BeZn3Se4 (P-43m), S_Se, sublattice concentration 1/16 by DFT (r2SCAN) -> substitution energy -0.31 eV